First-principles data

| Crystal | Symmetry | System | Method | Remark | Result |
|---|---|---|---|---|---|
| SiFCH3* → CH3* + SiF* on Ir(111) | - | - | rev-vdW-DF2 | this method missed its lab check | activation barrier from the adsorbed reactant 0.39 eV |
| SiO2(101) (α-cristobalite, single SiOH: 4.9 nm⁻²) | - | C atom (in C3H8ClOSi; bonded to 2 H and 2 C) of the adsorbed product of the step O-Si(nPr)Cl2* + H2O → O-Si(nPr)Cl(OH)* + HCl (earlier: Si(nPr)Cl3 binds at O-H and loses Cl as HCl), coverage = 0.61/nm2 | r2SCAN ΔSCF on r2SCAN+rVV10 geometries | its lab check passed, but had no case like this; the product may have lower forms | core-level C 1s binding energy (from the vacuum level of the adsorbate-free surface, calibrated to one measured line) 290.29 eV |
| a free-standing (01-12) film of 8 cation layers cut from α (corundum, R-3c) Al2O3 | - | indexed on a 4.8 × 4.8 × 13.0 Å cell, at -2% biaxial strain, bare | r2SCAN+rVV10 | not checked against measurements | mean bond length of O bound to 3 cations (at the surface) 1.84 Å; mean Bader charge of O bound to 3 cations (at the surface) -1.64 e; mean bond length of O bound to 4 cations (at the surface) 1.90 Å; mean Bader charge of O bound to 4 cations (at the surface) -1.68 e |
| gaseous HCNH | - | name: iminomethyl radical | r2SCAN-D4//ωB97X-D3(BJ) | not checked against measurements | vertical ionization energy 8.98 eV; anion vertical detachment energy 0.62 eV |
| orthorhombic Pca2₁ ZrO2 with Ce on 12.5% of cation sites, the dopants ordered in consecutive neighbouring cation planes perpendicular to the polar phase's a axis | - | polarization flipped uniformly in a stress-free Zr28Ce4O64 cell, Pbcm route with oxygen moving to the other side of the cation planes | DFT-r2SCAN | the same calculation in r2SCAN+rVV10 missed its lab check; real films switch at far lower fields | intrinsic coercive field from the path's steepest slope (forward) 13.2 MV/cm; intrinsic coercive field from the path's steepest slope (backward) 13.2 MV/cm |
| orthorhombic Al2Sr | Imma, no. 74 | structure optimized with r2SCAN, axes chosen so that b > c > a | DFT-HSE06 | - | product ρλ of resistivity and mean free path (constant mean free path, along a) 38.5 ×10⁻¹⁶ Ω m²; product ρλ of resistivity and mean free path (constant mean free path, along b) 88.5 ×10⁻¹⁶ Ω m²; product ρλ of resistivity and mean free path (constant mean free path, along c) 83.5 ×10⁻¹⁶ Ω m²; product ρλ of resistivity and mean free path (constant mean free path, from the conductivity's mean over directions) 61.0 ×10⁻¹⁶ Ω m² |
| amorphous oxide of Ga and Zn in the atomic ratio 2:1 | - | O atom (bonded to 2 Ga and 1 Zn; 2.65 Å from the defect) at interstitial H (charge -1; as H on metal; nearest metals Ga at 1.6 Å, Ga at 2.1 Å, Ga at 2.9 Å, Zn at 3.1 Å and Zn at 3.2 Å) | DFT-r2SCAN | such values missed their lab check; a learned potential made the glass; usually not the lowest form at this charge; includes a lasting rearrangement of the glass | quadrupole coupling C_Q of ¹⁷O 5.62 MHz; field-gradient asymmetry η 0.58 |
| dissociative electron ionisation of an isolated WOBr molecule giving neutral WBr, O⁺ and 2 outgoing electrons | - | - | r2SCAN-D4//ωB97X-D3(BJ) | not checked against measurements | thermochemical threshold energy at 0 K 21.33 eV |
| HF/InP(110), clean surface | - | non-dissociative adsorption, θ = 0.68 nm⁻² | RPA@PBEsol//r2SCAN+rVV10 | not checked against measurements | adsorption energy (negative if bound) -0.43 eV |
| cyclo[C(C(C)(CH2))CHCHC(CH2)CHCH]* + O* → cyclo[C(C(C)(CH))CHCHC(CH2)CHCH]* + OH* on Ru(0001) | - | - | optB88-vdW//rev-vdW-DF2 | not checked against measurements | reaction energy (each species adsorbed separately) 0.98 eV |
| surface-bound cyclohexa-1,3-diene on the (111) facet of Rh | - | chd: 1,3-cyclohexadiene | optB88-vdW//rev-vdW-DF2 | the same calculation in rev-vdW-DF2 missed its lab check on binding energies | harmonic free energy of adsorption at 10 Pa (200 °C) -0.95 eV; harmonic free energy of adsorption at 10 Pa (300 °C) -0.66 eV; harmonic free energy of adsorption at 10 Pa (400 °C) -0.37 eV |
| NH2/H-terminated AlN(10-10) (one NH2 on each top-layer Al, one H on each top-layer N) | - | surface N atom (bonded to 3 Al, and to Al of the adsorbate; 1.7 Å below the adsorbate-free surface's top heavy atom) beside the adsorbed product of the step N-H* + AlMe2(OiPr) → N-AlMe(OiPr)* + CH4, coverage = 1.08/nm2 | r2SCAN ΔSCF on r2SCAN+rVV10 geometries | its lab check passed, but had no case like this; the product may have lower forms | core-level N 1s binding energy (from the vacuum level of the adsorbate-free surface, calibrated to one measured line) 400.97 eV; core-level N 1s binding-energy shift (relative to the substrate's own line) 0.10 eV; initial-state part of the N 1s shift (relative to the substrate's own line) 0.01 eV; final-state (screening) part of the N 1s shift (relative to the substrate's own line) 0.09 eV |
| HfO2(-111) (monoclinic, clean surface) | - | surface Hf atom (bonded to 5 O, and to 2 F of the adsorbate; 1.3 Å below the adsorbate-free surface's top heavy atom) beside reacted ClF3 (split into ClF (on O) and 2 × F (on Hf)), coverage = 0.76/nm2 | r2SCAN on r2SCAN+rVV10 geometries | other products may be lower | Bader charge of Hf (ground state) 2.68 e; Bader charge of Hf (with the core hole, counting its charge) 2.85 e |
| gaseous VH | - | name: vanadium monohydride | ωB97X-D3(BJ) | - | V-H distance 1.697 Å |
| amorphous In-Ga-Zn oxide (In:Ga:Zn = 3:1:2) | - | In atom (with a share of the trapped electrons; neighbours O at 2.18, 2.18, 2.25, 2.38 and 2.52 Å; nearest metal Zn at 3.23 Å; 5.09 Å from the defect) at interstitial H (charge -1; as a hydroxyl; nearest metals Ga at 2.5 Å, In at 2.8 Å, Zn at 2.8 Å, Zn at 3.2 Å and Ga at 3.3 Å) | DFT-r2SCAN | such values missed their lab check, which had only other elements; a learned potential made the glass; it may ionize in a larger cell; metals trap two of the electrons, and in HSE06 such forms are almost never as stable as charge +1; the sign means little, as η is near 1 | quadrupole coupling C_Q of ¹¹⁵In -157 MHz; field-gradient asymmetry η 0.90 |
| Ti5Si3 | P63/mcm | dissolved Pt, rich limits set by the pure elements or spontaneous vacancies, ignoring other compounds | PBEsol on r2SCAN geometries | not checked against measurements; a lower electronic state may exist | equilibrium activation energy of diffusion as an interstitial, from its most stable site (Ti-rich) 2.28 eV; equilibrium activation energy of diffusion as an interstitial, from its most stable site (Si-rich) 1.72 eV |